Computed values

## AuCrRh$_6$ (#123)
MS-PBEl results
D(E) averaged from about 0.2 eV below to about 0.2 eV above E$_F$: 1.014 states/eV per atom
degree of spin polarisation around E$_F$: 20.21 %
max. atomic spin moment m$_s$: 2.179 μ_B

## NbS$_2$Se$_2$Sn (#164), under biaxial strain of -0.5% in the (0001) plane
r2SCAN results
D(E) averaged from about 0.2 eV below to about 0.2 eV above E$_F$: 0.351 states/eV per atom

## Mg$_5$Zr$_3$ (#139), under biaxial strain of -1.5% in the (001) plane
r2SCAN results
D(E) averaged from about 0.2 eV below to about 0.2 eV above E$_F$: 0.931 states/eV per atom
E(ε) − E(0): 1.671 meV atom⁻¹
mean in-plane stress σ$_∥$ (positive = tensile): -0.815 GPa

## C$_3$Cr$_2$NTi$_2$ (#166)
r²SCAN+rVV10 results
D(E) averaged from about 0.2 eV below to about 0.2 eV above E$_F$: 0.437 states/eV per atom

## Al$_2$CoNi (#51), under biaxial strain of +1% in the (010) plane
PBEsol results
D(E) averaged from about 0.2 eV below to about 0.2 eV above E$_F$: 0.526 states/eV per atom
E(ε) − E(0): 1.396 meV atom⁻¹
mean in-plane stress σ$_∥$ (positive = tensile): 2.513 GPa

## Bi$_2$FeNb$_6$ (#189), biaxially strained by -4.5% in the (11$\bar{2}$0) plane, cell otherwise fixed
PBEsol results
D(E) averaged from about 0.2 eV below to about 0.2 eV above E$_F$: 0.679 states/eV per atom
E(ε) − E(0): 92.92 meV atom⁻¹
mean in-plane stress σ$_∥$ (positive = tensile): -20.14 GPa

## CTi (#187)
rSCAN results
D(E) averaged from about 0.2 eV below to about 0.2 eV above E$_F$: 0.175 states/eV per atom
mean carrier speed at the Fermi energy: 2.554 10⁵ m/s

## CTi2 (P-3m1), on the lattice of CV2
PBEsol results
D(E) averaged from about 0.2 eV below to about 0.2 eV above E$_F$: 0.568 states/eV per atom
mean carrier speed at the Fermi energy: 2.989 10⁵ m/s
shear modulus (VRH average): 104.3 GPa
polycrystalline Young's modulus (Hill): 278.5 GPa
C11: 584.1 GPa
C12: 165.0 GPa

## GaY$_4$Zn$_3$ (#166), at p = 3 GPa
LDA results
D(E) averaged from about 0.2 eV below to about 0.2 eV above E$_F$: 0.974 states/eV per atom

## A15 SnTa$_3$
LDA results
D(E) averaged from about 0.2 eV below to about 0.2 eV above E$_F$: 1.181 states/eV per atom

## MoSe$_3$Te$_3$Zr$_2$ (#156)
vdW-DF-cx results
D(E) averaged from about 0.2 eV below to about 0.2 eV above E$_F$: 0.318 states/eV per atom

## PdPt3GeSi3 (R3), on the lattice of PdNi3GeSi3
r²SCAN-L results
D(E) averaged from about 0.2 eV below to about 0.2 eV above E$_F$: 0.356 states/eV per atom

## Ge$_2$SnTe$_4$ (#12), under biaxial strain of -0.8% in the (001) plane
LDA results
D(E) averaged from about 0.2 eV below to about 0.2 eV above E$_F$: 0.415 states/eV per atom

## PdV$_5$ (#12)
r2SCAN results
D(E) averaged from about 0.2 eV below to about 0.2 eV above E$_F$: 0.848 states/eV per atom

## Co$_4$Ti$_5$W (#123), at p = 10 GPa
LDA results
D(E) averaged from about 0.2 eV below to about 0.2 eV above E$_F$: 1.012 states/eV per atom

## GaMgZn$_2$ (#51), uniaxially strained by +1% along [001]
r²SCAN+SOC results
D(E) averaged from about 0.2 eV below to about 0.2 eV above E$_F$: 0.297 states/eV per atom

## gamma-MoC (P-6m2)
r2SCAN results
D(E) averaged from about 0.2 eV below to about 0.2 eV above E$_F$: 0.197 states/eV per atom
mean carrier speed at the Fermi energy: 5.816 10⁵ m/s
shear modulus (VRH average): 249.5 GPa
polycrystalline Young's modulus (Hill): 609.0 GPa
C11: 639.9 GPa
C12: 226.2 GPa

## trigonal BaSi$_2$ (#164)
LDA (VWN)+SOC results
D(E) averaged from about 0.2 eV below to about 0.2 eV above E$_F$: 0.328 states/eV per atom
mean carrier speed at the Fermi energy: 5.464 10⁵ m/s

## P$_3$Rh$_4$Sr (#123)
PBEsol results
D(E) averaged from about 0.2 eV below to about 0.2 eV above E$_F$: 0.343 states/eV per atom
shear modulus (VRH average): 66.50 GPa
polycrystalline Young's modulus (Hill): 169.4 GPa
C11: 276.5 GPa
C12: 145.5 GPa
C13: 72.42 GPa

## Ta3Cr2 (I4/mmm), on the lattice of V3Cr2
r²SCAN+rVV10 results
D(E) averaged from about 0.2 eV below to about 0.2 eV above E$_F$: 0.697 states/eV per atom

## GeInTe$_2$ (#123)
LDA results
D(E) averaged from about 0.2 eV below to about 0.2 eV above E$_F$: 0.495 states/eV per atom
mean carrier speed at the Fermi energy: 5.504 10⁵ m/s

## AlYZn$_2$ (#63)
PBEsol results
D(E) averaged from about 0.2 eV below to about 0.2 eV above E$_F$: 0.317 states/eV per atom

## AlIn$_2$P$_4$Y (#139)
PBEsol results
D(E) averaged from about 0.2 eV below to about 0.2 eV above E$_F$: 0.317 states/eV per atom

## Fe$_3$Ni$_2$Pt (#156)
HSE06 results
D(E) averaged from about 0.2 eV below to about 0.2 eV above E$_F$: 0.403 states/eV per atom
degree of spin polarisation around E$_F$: -42.21 %
max. atomic spin moment m$_s$: 3.250 μ_B

## Mo2Au (I4/mmm)
r2SCAN results
D(E) averaged from about 0.2 eV below to about 0.2 eV above E$_F$: 0.669 states/eV per atom
mean carrier speed at the Fermi energy: 5.717 10⁵ m/s

## Mn6FeInO2 (Fm-3m), -3.6% biaxial strain in the (001) plane, other dimensions held
r2SCAN results
D(E) averaged from about 0.2 eV below to about 0.2 eV above E$_F$: 0.500 states/eV per atom
max. atomic spin moment m$_s$: 3.582 μ_B
mean in-plane stress σ$_∥$ (positive = tensile): -7.113 GPa

## Fe$_3$RhSi$_4$ (#146)
HSE06 results
D(E) averaged from about 0.2 eV below to about 0.2 eV above E$_F$: 0.184 states/eV per atom
degree of spin polarisation around E$_F$: 37.95 %
max. atomic spin moment m$_s$: 2.066 μ_B

## CGe$_3$Si$_2$ (#8), at p = 3 GPa
PBEsol results
D(E) averaged from about 0.2 eV below to about 0.2 eV above E$_F$: 0.102 states/eV per atom

## SnSHCl (R3m)
rev-vdW-DF2 results
remark: doubtful: it relaxed to a cell whose proportions differ from the given one's by over 8%
D(E) averaged from about 0.2 eV below to about 0.2 eV above E$_F$: 0.451 states/eV per atom
mean carrier speed at the Fermi energy: 2.844 10⁵ m/s

## TiSe (Pnma), +1.6% uniaxial strain along [001]
TM results
D(E) averaged from about 0.2 eV below to about 0.2 eV above E$_F$: 0.570 states/eV per atom

## CRe$_2$Si$_2$Y$_2$ (#12), at p = 12 GPa
vdW-DF3-opt2 results
D(E) averaged from about 0.2 eV below to about 0.2 eV above E$_F$: 0.517 states/eV per atom

## Hg$_3$Pt$_3$Sc$_2$Zr (#38), at the lattice parameters of ZrSc$_2$Pt$_3$Zn$_3$
r2SCAN results
D(E) averaged from about 0.2 eV below to about 0.2 eV above E$_F$: 0.653 states/eV per atom